Calculated properties

a SrTiO3/SrHfO3 superlattice (perovskite structure, (110) orientation) ((m, n) = (1, 3) cation planes, stress σ = 0, SG P21, a_pc ≤ b_pc) was studied in r2SCAN+rVV10 (remark: not checked against measurements; the cell is polar, so this may be a frozen ferroelectric's response; omits the quantum motion that keeps real SrTiO3 non-polar), where its polarization estimated from nominal ionic charges equals 7.0 μC/cm2.

Within r2SCAN-D4/SMD//B3LYP-D4 with 12 explicit outer waters, the aqueous half-reaction [As(C2O4)(OH)4]⁻ + 2 e⁻ ⇌ [AsO2(C2O4)]³⁻ + 2 H2O (ligand, in any protonation state: oxalate) (remark: the method's mean absolute error on like measurements is 0.30 V) is found to have a standard-state reduction potential referenced to SHE of -0.19 V.

Gd,Ge-codoped polar orthorhombic (Pca2_1) Hf0.5Zr0.5O2 with Gd on 6.25% and Ge on 3.12% of the cation sites and compensating vacancies on 1.56% of the O sites (zero stress, single Zr15Hf14Gd2GeO63 SQS, single domain, axis 1 ∥ long axis, axis 3 ∥ P (fluorite reference)) was studied in GGA-PBEsol (remark: not checked against measurements), where its e31 piezoelectric coefficient equals -1.25 C/m2, its e32 piezoelectric coefficient equals -1.36 C/m2, its e15 piezoelectric coefficient equals -0.07 C/m2 and its e24 piezoelectric coefficient equals 0.70 C/m2.

Within HSE, a V_O+NH defect near the interface of orthorhombic-phase HfO2(100) on amorphous SiO2 (in o-HfO2, 0.7 Å away from interface 1) (remark: one site in one model; a lower state of another sort isn't counted; not checked against measurements) is found to have a binding energy (positive if bound) relative to a free NH radical (Fermi level at mid-gap of orthorhombic HfO2) of 3.29 eV.

The complex formed by substitutional Hf on the Al site and substitutional Hf on the Al site in α-Al2O3 (space group R-3c) (most favourable atomic arrangement for each defect charge) was studied in DD-r2SCAN (remark: the spin is unsure; not checked against measurements), where its relaxation volume ΔV_rel of the 0 charge state equals 23.3 Å^3.

Within GGA-PBEsol, randomly distributed Hf_Al substitutional defects in NiAl (space group Pm-3m) (2.8 defects per 100 lattice sites, i.e. 6% of the Al sublattice) is found to have a minimum Hf–Hf nearest-neighbor distance of 2.99 Å, a closest Hf···Al contact of 2.83 Å, a closest Hf···Ni contact of 2.52 Å, a minimum Al–Al nearest-neighbor distance of 2.76 Å, a closest Al···Ni contact of 2.43 Å and a minimum Ni–Ni nearest-neighbor distance of 2.73 Å.

Within RPBE, Ru substituting for Co at the coincidence interface of Si-terminated CoSi2(111) with Ru(0001) (interfacial solute density of one atom per 0.86 nm², 7:13 surface cells in coincidence at 5.2°, ruthenium layer strained by 2% and 2%) (remark: not checked against measurements; an idealized interface, with no sites tried inside the Ru) is found to have an impurity segregation energy at the most favourable site with respect to a substitutional lattice site in bulk CoSi2 (negative = exothermic) of -1.21 eV.

Within HSE06 on r2SCAN geometries, an O atom (bonded to 1 In and 3 Ga; to 3 Ga without the defect; 3.34 Å from the defect) at interstitial H (charge -1; as a hydroxyl; nearest metals Ga at 2.4 Å, Ga at 2.6 Å, In at 2.6 Å, Ga at 2.7 Å and In at 3.0 Å) in amorphous oxide of In and Ga in the atomic ratio 1:2 (remark: such values missed their lab check; a learned potential made the glass; metals trap two of the electrons, and in HSE06 such forms are almost never as stable as charge +1) is found to have a ¹⁷O quadrupole coupling C_Q (eQV_zz/h) of 4.70 MHz.

The complex formed by an interstitial Li atom and substitutional Be on the Ga site in beta-Ga2O3 (charge 0, on the Ga site with 4 O at 1.84 to 1.87 Å, atom: Be with 3 O at 1.55 to 1.59 Å and 1 Li at 2.27 Å, part of the defect) was studied in PBEsol ΔSCF on r2SCAN geometries (remark: such values missed their lab check, which had only other elements), where its Be 1s binding energy minus that of beryllium substituting for gallium in charge state -1 equals 0.46 eV.

Within r²SCAN, W substituting for Al at the coincidence interface of RuAl(110) with Si-terminated 3C-SiC(111) (one solute atom per 1.64 nm², matched at 13:20 surface cells, rotated by 16.1°, SiC strained by 0.8% and -1.3%) (remark: this method missed its lab check; an idealized interface, with no sites tried inside the SiC; the host has moments that may be an artifact) is found to have a Rice-Wang ΔW_sep per solute, solute retained on the cleaved RuAl surface (< 0 embrittling) of -0.22 eV and a solute effect on work of separation, ΔW_sep per unit area, solute on the RuAl cleavage surface of -0.02 J m-2.

Substitutional Rh on the Al site in rhombohedral perovskite LaAlO3 was studied in HSE (remark: a charge may not be stable; the carriers may be the host's own), where its most positive stable charge equals 3 e.

The complex formed by an interstitial Na atom and a substitutional Zn atom in Si (charge 0, spin 1/2, about Cs symmetry, nucleus: Si with 4 Si at 2.35 to 2.36 Å, 6.05 Å from the atom with the most spin, mean of 2 alike) was studied in DD-PBE0 on HSE06 geometries (remark: probably depends on the cell's size; the isotropic part lacks core polarization), where its isotropic HFCC of ²⁹Si equals -5.59 MHz and its axial spin-dipolar term b of the ²⁹Si A-tensor (A∥ = a_iso + 2b) equals -3.58 MHz.

Within B3LYP-D4/C-PCM, the Si(NH2)(OH)2-N(SiH3)2 + 2 HF reaction in water (Si–N cleavage, silicon nitride cluster model) (associative route in 1 M pre-associated etchant with 3 extra explicit solvent waters) (remark: this method missed its lab check; probably overstates the barrier, as another protonated group would leave first; ωB97M-V's Si-N barriers are far below those from measured etch rates) is found to have a Gibbs free energy at 25 °C of the upper point relative to the lower point (points taken from the ωB97M-V barrier) of 32.0 kJ mol⁻¹.

Within CCSD(T)//ωB97X-D3(BJ), the gas-phase dissociative electron attachment e⁻ + TiCp(OH)2 → Ti(OH)2 + Cp⁻ (remark: not checked against measurements) is found to have a thermochemical threshold at 0 K of 2.42 eV.

Within HSE, a Ge atom (bonded to 1 O at 1.82 Å and 2 Ge at 2.44 to 2.47 Å; 2.0 Å from the defect's centre; 0.8 Å into the Ge from the interface) at interstitial H (charge -1; 1.0 Å into the amorphous GeO2 from the interface) in a stack of GeO2/Ge(001) interface (remark: one small model of the interface; includes a wider rearrangement of the stack; atoms move off their sites; the H stays a proton, with its electrons on the stack's own atoms) is found to have a ground-state IAO charge of Ge of 0.26 e.

Nb(211) surface (space group Im-3m) (step-cut slab, t = 16.2 Å, 2D cell 2.86 × 9.34 Å, Nb atom nearest the vacuum) was studied in r²SCAN (remark: r2SCAN probably overstates the clean faces' magnetism), where its partial charge from Bader analysis equals -0.15 e and its nearest-neighbor Nb-Nb distance equals 2.677 Å.

A C atom (in C11H19O2; bonded to 4 C; one of 2 alike) of reacted 2,2,6,6-tetramethyl-3,5-heptanedione (enol) (split into C11H19O2 (on Mo) and H (on O)) on Mo(110) surface with a 1/2 ML (2×1) oxygen overlayer in threefold sites (θ = 0.55 nm⁻²) was studied in r2SCAN ΔSCF on r2SCAN+rVV10 geometries (remark: its lab check passed, but had no case like this; other products may be lower), where its binding energy of the C 1s photoemission line (zero at the Fermi level, calibrated using one measured line) equals 285.49 eV.

The complex formed by a vacancy on the Nb sublattice and an interstitial N atom in Al3Nb (space group I4/mmm) (tetragonal D0_22-ordered, space group I4/mmm (No. 139)) was studied in RPBE + defect scattering theory (remark: not checked against measurements; only the initial slope, as a whole at.% may add far less), where its isotropic average of the dilute-limit defect resistivity per at.% equals 138 μΩ cm per at.%.

Within optB86b-vdW, HfSSe (Se/Hf/S, bottom to top) atop monolayer SnS2, AbC BaC stacking (registry given bottom first, anions in caps, strained to a shared lattice constant a) (remark: not checked against measurements) is found to have an electrostatic potential difference (vacuum above minus vacuum below) of -8.7 mV, an interlayer shear mode frequency in the rigid-layer approximation of 17.0 cm-1 and a LB mode frequency (rigid-layer approximation) of 31.3 cm-1.

An O atom (of a hydroxyl; neighbours Ga at 1.90 Å (which has 4 O), Ga at 1.90 Å (4 O); H at 0.969 Å; 0.97 Å from the defect) at interstitial H (charge +1; as a hydroxyl; nearest metals Ga at 2.5 Å, Ga at 2.5 Å, Ga at 2.8 Å, Zn at 3.1 Å and Zn at 3.3 Å) in amorphous oxide of Ga and Zn in the atomic ratio 5:1 was studied in HSE06 on r2SCAN geometries (remark: such values missed their lab check; a learned potential made the glass), where its ¹⁷O quadrupole coupling C_Q (eQV_zz/h) equals 7.73 MHz and its electric field gradient asymmetry parameter equals 0.66.

The band of the symmetric Si-C stretch of CH3 bonded to Si (mixed with the symmetric Si-O stretch of O bonded to two Si; motion of the slab's own bonds; one mode per cell) at the reacting site after the step O-H* + SiMe3(OEt) → O-SiMe3* + EtOH on a-SiO2 with 4.1 surface OH sites per nm² (cell covering 1.5 square nanometres) was studied in rev-vdW-DF2 (remark: not checked against measurements; one small patch, and a learned potential made the glass; the product may have lower forms; less sure, as it couples to atoms that were held), where its per-cell infrared absorption intensity for light polarized normal to the surface equals 5.8 km/mol.

Within r²SCAN, an O atom (bonded to 3 Ga and 1 Zn; to 2 Ga and 1 Zn without the defect; 3.07 Å from the defect) at an O vacancy holding one H (charge +1; as H on metal; the missing O was bonded to 2 Ga and 1 Zn; nearest metals Ga at 1.7 Å, Zn at 1.8 Å, Ga at 3.0 Å, Zn at 3.3 Å and Ga at 3.5 Å) in amorphous oxide of Ga and Zn in the atomic ratio 2:1 (remark: such values missed their lab check; a learned potential made the glass) is found to have a ¹⁷O quadrupole coupling C_Q (eQV_zz/h) of 2.34 MHz and an electric field gradient asymmetry parameter of 0.50.

Within r2SCAN + one-dimensional multiphonon theory with HSE06 coupling, a vacancy on the O sublattice in cubic Sc2O3 (spin magnetic moments of 0 and 1 μB in charge states 0 and -1, respectively) (remark: one charge would lose its carrier to a band; such values missed their lab check badly, and real capture can be far faster) is found to have a direct nonradiative multiphonon electron capture cross section at T = 300 K, initial charge state 0 of 6.3e-18 cm².

Within GGA-PBEsol, a single Cr atom adsorbed on Rh(100) (remark: the same calculation in r2SCAN+rVV10 missed its lab check on metal adatoms; functionals disagree on its spin) is found to have an adatom adsorption energy, E_ads = E(slab+atom) − E(slab) − E(atom) of -4.146 eV.

the conversion of adsorbed N2O to adsorbed NO plus adsorbed nitrogen on Ir(111) covered beforehand by 1.9 hfac per nm² (1.61 nm² cell, hfac: hexafluoroacetylacetonate) was studied in RPBE//rev-vdW-DF2 (remark: the barrier may be far too high, as the top wasn't joined to the reactant; no saddle, as the path falls straight to the products; the reactant is unbound in this method, so this means little; the top lies below the separated reactants or products), where its ΔE_max of the proposed path vs. adsorbed reactant equals -0.16 eV.

Within r2SCAN on HSE06 geometries, the complex formed by substitutional Zn on the Ga site and substitutional Mn on the Ga site in GaN (charge -1, spin 2, about Cs symmetry, nucleus: Ga with 4 N at 1.93 to 1.95 Å, 3.21 Å from the atom with the most spin, mean of 2 alike) is found to have an e²qQ/h for ⁶⁹Ga of -4.31 MHz and a spin density integrated over the atom's Voronoi cell of 0.010 electrons.

Within r²SCAN, an O atom (bonded to 2 In and 1 Zn; to 2 In and 2 Zn without the defect; 3.16 Å from the defect) at interstitial H (charge -1; as H on metal; nearest metals Zn at 1.7 Å, In at 1.9 Å, In at 2.8 Å, Zn at 2.8 Å and Zn at 2.9 Å) in amorphous In-Zn oxide (In:Zn = 1:5) (remark: such values missed their lab check; a learned potential made the glass; usually not the lowest form at this charge) is found to have a ¹⁷O quadrupole coupling C_Q (eQV_zz/h) of 2.27 MHz and an electric field gradient asymmetry parameter of 0.81.

Within r²SCAN, the complex formed by an interstitial H atom and substitutional Zn on the In site in c-In2O3 (In site with 6 O ligands, mean bond length 2.19 Å, net spin moment 1 μB when the charge is +1 and 0 μB when it is 0, metastable geometry at charge 0) (remark: this method missed its lab check) is found to have an ε(+1/0) − E_v of 0.16 eV and an E_c − ε(+1/0) of 1.51 eV.

CH2CCH2 adsorbed on Si-terminated IrSi(011) (axes b < a < c) carrying 15.3 preadsorbed Si per nm² (1.57 nm² of surface per periodic cell) was studied in RPBE//rev-vdW-DF2 (remark: the same calculation in rev-vdW-DF2 missed its lab check on clean surfaces; the surface itself rearranges; the layer is metastable), where its energy of adsorption (negative = exothermic) equals -1.39 eV and its change in adsorbate binding energy from the clean surface (positive = weakened, negative = strengthened) equals -0.46 eV.

The model's 4 O atoms bonded to three Hf and one Zn in the amorphous HfO2 in a stack of amorphous InGaZn4O7 with an amorphous HfO2 overlayer was studied in PBEsol on HSE06 geometries (remark: atoms' shifts narrowly missed their lab check; one small model of the interface), where its average initial-state O 1s core-level shift relative to the mean binding energy inside the amorphous HfO2 equals 0.14 eV, its min ΔE_B(O 1s, initial state) relative to the amorphous HfO2 interior mean equals 0.04 eV and its max initial-state ΔE_B(O 1s) relative to the average E_B inside the amorphous HfO2 equals 0.29 eV.

the aqueous cleavage of the Ga-N bond of Ga(OH)F(H2O)-NHGa(OH)2(H2O) (a cluster model of GaN) by HF2⁻ (3 further explicit waters, etchant at 1 mol/L, a path on which the metal first binds the new group) was studied in ωB97M-V/SMD//B3LYP-D4 (remark: this method missed its lab check; the metal has fewer neighbors than in many solids, so may react far more easily than its film; the metal may hold too few waters; ωB97M-V's barriers on metals are below measured ones; forms with a further bridge, which can be much lower, were left out), where its Gibbs free energy of activation ΔG‡ at 25 °C for the greatest climb from the reactants or any previously reached minimum equals 67.4 kJ mol⁻¹ and its log10 k (Eyring, per bond, k in s⁻¹, 25 °C, 1 M etchant) equals 1.0.

The complex formed by substitutional C on the N site and substitutional C on the N site in AlN (charge +1, spin 1/2, about Cs symmetry, nucleus: Al with 3 N at 1.87 to 1.90 Å and 1 C at 2.04 Å, 2.04 Å from the atom with the most spin, mean of 2 alike) was studied in r2SCAN on HSE06 geometries (remark: this charge is never the stable one; the isotropic part lacks core polarization), where its isotropic component of the aluminum-27 hyperfine interaction equals 67.7 MHz and its b(²⁷Al) = (A_∥ − A_iso)/2 equals 9.79 MHz.